Computed values

formula	space group	method	result
intermetallic WPtIn4	No. 22	r²SCAN with spin-orbit coupling	spin splitting at the top of the valence band with the r2SCAN meta-GGA 100 meV; r2SCAN spin splitting at the conduction band minimum 70 meV; valley splitting energy at the top of the valence band with the r2SCAN meta-GGA 100 meV
NaGe2H2(OH)	No. 164	r²SCAN with spin-orbit coupling	spin splitting at the top of the valence band with the r2SCAN meta-GGA 0.000 meV; α_R (VBM, r2SCAN) 0.00 eV Å; r2SCAN spin splitting at the conduction band minimum 0.000 meV; r2SCAN Rashba coefficient α_R at the CBM 0.00 eV Å; valley splitting energy at the top of the valence band with the r2SCAN meta-GGA 0.000 meV
cesium bismuth tantalum oxide (CsBiTa2O7)	No. 26	r²SCAN with spin-orbit coupling	spin splitting at the top of the valence band with the r2SCAN meta-GGA 19 meV; r2SCAN spin splitting at the conduction band minimum 9 meV; r2SCAN Rashba coefficient α_R at the CBM 0.25 eV Å; single-axis share of the spin texture at the conduction band minimum in r²SCAN 100 %; r2SCAN overall share of conduction-band-edge spins along a single axis 100 %
Cs4HgTeF4	No. 156	r²SCAN with spin-orbit coupling	spin splitting at the top of the valence band with the r2SCAN meta-GGA 0.000 meV; α_R (VBM, r2SCAN) 0.01 eV Å; r2SCAN spin splitting at the conduction band minimum 31 meV; r2SCAN Rashba coefficient α_R at the CBM 1.44 eV Å; single-axis share of the spin texture at the conduction band minimum in r²SCAN 50 %
silver aluminum telluride	No. 26	r²SCAN with spin-orbit coupling	spin splitting at the top of the valence band with the r2SCAN meta-GGA 2 meV; α_R (VBM, r2SCAN) 0.20 eV Å; fraction of the valence-band-edge spin texture along a single axis (r2SCAN) 97 %; overall proportion of VBM spin polarization along one axis from r2SCAN 96 %; r2SCAN spin splitting at the conduction band minimum 0.000 meV
platinum tin selenide (Pt7Sn3Se12)	No. 6	r²SCAN with spin-orbit coupling	spin splitting at the top of the valence band with the r2SCAN meta-GGA 29 meV; r2SCAN spin splitting at the conduction band minimum 1 meV; valley splitting energy at the top of the valence band with the r2SCAN meta-GGA 0.000 meV
thallium antimony sulfide	No. 146	r²SCAN with spin-orbit coupling	spin splitting at the top of the valence band with the r2SCAN meta-GGA 19 meV; α_R (VBM, r2SCAN) 0.43 eV Å; fraction of the valence-band-edge spin texture along a single axis (r2SCAN) 58 %; overall proportion of VBM spin polarization along one axis from r2SCAN 58 %; r2SCAN spin splitting at the conduction band minimum 56 meV
potassium zinc phosphide (KZnP)	No. 194	r²SCAN with spin-orbit coupling	spin splitting at the top of the valence band with the r2SCAN meta-GGA 0.000 meV; α_R (VBM, r2SCAN) 0.00 eV Å; r2SCAN spin splitting at the conduction band minimum 0.000 meV; r2SCAN Rashba coefficient α_R at the CBM 0.00 eV Å; valley splitting energy at the top of the valence band with the r2SCAN meta-GGA 0.000 meV
TlGaSn2Se6	P1	r²SCAN with spin-orbit coupling	spin splitting at the top of the valence band with the r2SCAN meta-GGA 22 meV; α_R (VBM, r2SCAN) 0.16 eV Å; fraction of the valence-band-edge spin texture along a single axis (r2SCAN) 59 %; overall proportion of VBM spin polarization along one axis from r2SCAN 57 %; r2SCAN spin splitting at the conduction band minimum 26 meV
BiI2Cl	No. 71	r²SCAN with spin-orbit coupling	spin splitting at the top of the valence band with the r2SCAN meta-GGA 0.000 meV; α_R (VBM, r2SCAN) 0.00 eV Å; r2SCAN spin splitting at the conduction band minimum 0.000 meV; r2SCAN Rashba coefficient α_R at the CBM 0.00 eV Å; valley splitting energy at the top of the valence band with the r2SCAN meta-GGA 0.000 meV
cesium gold telluride (CsAuTe)	No. 51	r²SCAN with spin-orbit coupling	spin splitting at the top of the valence band with the r2SCAN meta-GGA 0.000 meV; α_R (VBM, r2SCAN) 0.00 eV Å; r2SCAN spin splitting at the conduction band minimum 0.000 meV; r2SCAN Rashba coefficient α_R at the CBM 0.00 eV Å; valley splitting energy at the top of the valence band with the r2SCAN meta-GGA 0.000 meV
Bi3Te2Cl5	No. 143	r²SCAN with spin-orbit coupling	spin splitting at the top of the valence band with the r2SCAN meta-GGA 70 meV; r2SCAN spin splitting at the conduction band minimum 9 meV; r2SCAN Rashba coefficient α_R at the CBM 0.31 eV Å; single-axis share of the spin texture at the conduction band minimum in r²SCAN 50 %; r2SCAN overall share of conduction-band-edge spins along a single axis 50 %
strontium bismuth oxide (Sr4Bi2O)	No. 107	r²SCAN with spin-orbit coupling	spin splitting at the top of the valence band with the r2SCAN meta-GGA 0.000 meV; α_R (VBM, r2SCAN) 0.01 eV Å; r2SCAN spin splitting at the conduction band minimum 0.000 meV; r2SCAN Rashba coefficient α_R at the CBM 0.00 eV Å; valley splitting energy at the top of the valence band with the r2SCAN meta-GGA 0.000 meV
rubidium gold chloride (Rb4AuCl3)	No. 123	r²SCAN with spin-orbit coupling	spin splitting at the top of the valence band with the r2SCAN meta-GGA 0.000 meV; α_R (VBM, r2SCAN) 0.00 eV Å; r2SCAN spin splitting at the conduction band minimum 0.000 meV; r2SCAN Rashba coefficient α_R at the CBM 0.00 eV Å; valley splitting energy at the top of the valence band with the r2SCAN meta-GGA 0.000 meV
MgPtF6	R-3	r²SCAN with spin-orbit coupling	spin splitting at the top of the valence band with the r2SCAN meta-GGA 0.000 meV; α_R (VBM, r2SCAN) 0.00 eV Å; r2SCAN spin splitting at the conduction band minimum 0.000 meV; r2SCAN Rashba coefficient α_R at the CBM 0.00 eV Å; valley splitting energy at the top of the valence band with the r2SCAN meta-GGA 0.000 meV
rubidium silver palladium chloride (Rb2AgPdCl5)	No. 123	r²SCAN with spin-orbit coupling	spin splitting at the top of the valence band with the r2SCAN meta-GGA 0.000 meV; α_R (VBM, r2SCAN) 0.00 eV Å; r2SCAN spin splitting at the conduction band minimum 0.000 meV; r2SCAN Rashba coefficient α_R at the CBM 0.00 eV Å; valley splitting energy at the top of the valence band with the r2SCAN meta-GGA 0.000 meV
PtSnSe	P213	r²SCAN with spin-orbit coupling	spin splitting at the top of the valence band with the r2SCAN meta-GGA 128 meV; r2SCAN spin splitting at the conduction band minimum 28 meV; valley splitting energy at the top of the valence band with the r2SCAN meta-GGA 128 meV
PbBiO2Br	I4mm	r²SCAN with spin-orbit coupling	spin splitting at the top of the valence band with the r2SCAN meta-GGA 39 meV; r2SCAN spin splitting at the conduction band minimum 92 meV; r2SCAN Rashba coefficient α_R at the CBM 1.05 eV Å; single-axis share of the spin texture at the conduction band minimum in r²SCAN 50 %; r2SCAN overall share of conduction-band-edge spins along a single axis 50 %
TlBa2BiS4	Cm	r²SCAN with spin-orbit coupling	spin splitting at the top of the valence band with the r2SCAN meta-GGA 14 meV; α_R (VBM, r2SCAN) 0.44 eV Å; fraction of the valence-band-edge spin texture along a single axis (r2SCAN) 61 %; overall proportion of VBM spin polarization along one axis from r2SCAN 61 %; r2SCAN spin splitting at the conduction band minimum 124 meV
antimony sulfoiodide	No. 62	r²SCAN with spin-orbit coupling	spin splitting at the top of the valence band with the r2SCAN meta-GGA 0.000 meV; α_R (VBM, r2SCAN) 0.00 eV Å; r2SCAN spin splitting at the conduction band minimum 0.000 meV; r2SCAN Rashba coefficient α_R at the CBM 0.00 eV Å; valley splitting energy at the top of the valence band with the r2SCAN meta-GGA 0.000 meV